Simulation summary

1. Ce3Ru2In3 (C2/m): r²SCAN Ce 5d PDOS at E_F (states/eV/Ce atom) 0.45, Ce 4f PDOS at E_F (states/eV/Ce atom) 0.79, Ru 4d PDOS at E_F (states/eV/Ru atom) 0.20, In 5s PDOS at E_F (states/eV/In atom) 0.025, In 5p PDOS at E_F (states/eV/In atom) 0.30